DFT results

ordered ZnSn0.5Si0.5N2 in Pmn2_1 by hybrid DFT (HSE06) → lattice thermal conductivity in its best direction at 300 K by the Boltzmann equation in HSE06 43.20 W/(m K)
Ca1 Ga2 S4 in P2_1/c by DFT (r2SCAN) → free path beyond which half of the heat is carried at 300 K by the Boltzmann equation in r2SCAN 20.5 nm, share of the heat-carrying phonons' scattering that is by four-phonon collisions at 300 K by the Boltzmann equation in r2SCAN 16.4 %
ordered In0.5Al0.5Sb in P-4m2 by DFT (r2SCAN) → electron effective mass 0.12 m_e
Mg2 Na2 O12 S3 in C2/c by hybrid DFT (HSE06) → calculated least direct gap 7.47 eV
ordered HfGe0.25Si0.75 in P2_1/m by r2SCAN, Reuss's bound at 300 K → Reuss bulk modulus at 300 K by r2SCAN 148.3 GPa
altaite (PbTe) by G0W0@r2SCAN → complexity factor of the electrons by G0W0 5.7, electron mass by G0W0, in the lightest direction 0.05 mₑ, electron mass by G0W0, in the heaviest direction 0.05 mₑ, assured complexity factor of the electrons by G0W0 5.7, assured density-of-states mass of the electrons by G0W0 0.17 mₑ
MgZn2Te3 in Cmc21, temperature: 300 by DFT (r2SCAN) → lattice thermal conductivity in its best direction at 300 K by the Boltzmann equation in r2SCAN 13.82 W/(m K), mean lattice thermal conductivity with one isotope of each element at 300 K by the Boltzmann equation in r2SCAN 12.66 W/(m K), share of the heat-carrying phonons' scattering that is by four-phonon collisions at 300 K by the Boltzmann equation in r2SCAN 21.0 %, free path beyond which half of the heat is carried at 300 K by the Boltzmann equation in r2SCAN 434.8 nm, lattice thermal conductivity along a at 300 K by the Boltzmann equation in r2SCAN 10.94 W/(m K), lattice thermal conductivity along b at 300 K by the Boltzmann equation in r2SCAN 12.15 W/(m K)
Pd2 Sn2 Sr1 in P2_1/m by DFT (r2SCAN) → formation energy -0.75 eV/atom
Ag2 Cd1 Se3 Si1 Te1 in Cm by r2SCAN+rVV10 → magnetic moment 0.00 μB/atom
Al1 C1 O1 Sc1 in R-3m by Boltzmann equation in r2SCAN → share of the lattice thermal conductivity that is tunnelling between modes at 300 K by the Boltzmann equation in r2SCAN 2.00 %, ratio of the best direction's lattice thermal conductivity to the worst's at 300 K by the Boltzmann equation in r2SCAN 1.02, lattice thermal conductivity in its worst direction at 300 K by the Boltzmann equation in r2SCAN 17.19 W/(m K), mean width of the phonons, as a share of their frequency, at 300 K by the Boltzmann equation in r2SCAN 1.70 %, mean lattice thermal conductivity in r2SCAN at 300 K 17.45 W/(m K)
H1 Na1 O8 P2 Ti1 in Pc by r2SCAN+U → formation energy -2.52 eV/atom
Cu1 Ho5 S4 in C2/m, temperature: 300, mass of: S, mass: 126.0 by Boltzmann equation in the hybrid HSE06, with S's mass set to 126 (remark: without scattering by electrons; metallic, and in good metals electrons carry most of the heat; the lattice part leaves out scattering by electrons, so may be too high) → mean lattice thermal conductivity at 300 K by the Boltzmann equation in HSE06, with one element's mass changed 7.73 W/(m K), lattice thermal conductivity in its best direction at 300 K by the Boltzmann equation in HSE06, with one element's mass changed 8.66 W/(m K), lattice thermal conductivity in its worst direction at 300 K by the Boltzmann equation in HSE06, with one element's mass changed 6.58 W/(m K), ratio of the best direction's lattice thermal conductivity to the worst's at 300 K by the Boltzmann equation in HSE06, with one element's mass changed 1.32, mean lattice thermal conductivity with one isotope of each element at 300 K by the Boltzmann equation in HSE06, with one element's mass changed 7.77 W/(m K), lattice thermal conductivity along a at 300 K by the Boltzmann equation in HSE06, with one element's mass changed 7.82 W/(m K)